crystal  symmetry  method  net moment [μB/atom]
Ba5(BO3)3Br  C2221, no. 20  r²SCAN+rVV10  0.0